First-principles data

r2SCAN+rVV10 gives rhombohedral NiMnTeS (R3m) (at 300 K) a median phonon group velocity (heat-carrying modes, minimum-κ direction) of 1.1 km/s and a median lifetime of heat-carrying phonons along the direction of lowest thermal conductivity of 31 ps.